{"formula": "Zr4CoNi", "sg": "I422", "xc": "LDA", "remark": "doubtful: it includes the strain energy of another functional's geometry", "excess enthalpy over a mechanical mixture of I4/mcm Zr2Co and I4/mcm Zr2Ni [meV/atom]": -1.496}